Calculated properties

Ru6Nb4YLa in I4/mmm by WC (remark: doubtful: it includes the strain energy of another functional's geometry) → energy relative to the composition-weighted average of YNb2Ru3 and LaNb2Ru3 in their P4/mmm forms 15.21 meV per atom